Computed values

- LuV6Sn6 (P6/mmm, hexagonal): DFT-r2SCAN maximum ρλ over the transport axes 47.2 ×10⁻¹⁶ Ω m²